DFT results

## orthorhombic W-Co-Pt compound WCoPt in #44, +2% uniaxial deformation along [010], cell otherwise fixed
PET-OMat-S (machine-learned potential) results
elastic strain energy: 5.454 meV per atom
uniaxial stress (+ tensile, − compressive): 6.223 GPa

## orthorhombic ScGa₂AlN₄ (scandium gallium aluminum nitride) in #25, +3% [100] uniaxial strain
DFT (PBEsol) results
elastic strain energy: 7.471 meV per atom
uniaxial stress (+ tensile, − compressive): 6.669 GPa

## monoclinic Na₂YBiTe₄ (sodium yttrium bismuth telluride) in #10, biaxially strained by -1% in the (100) plane
r2SCAN meta-GGA results
elastic strain energy: 1.114 meV per atom
average in-plane stress (σxx + σyy)/2 (tensile > 0): -0.557 GPa

## CdZn3Te4 in R3m, +3% uniaxial strain along [11-20]
SevenNet-l3i5 (machine-learned potential) results
elastic strain energy: 3.930 meV per atom
uniaxial stress (+ tensile, − compressive): 1.351 GPa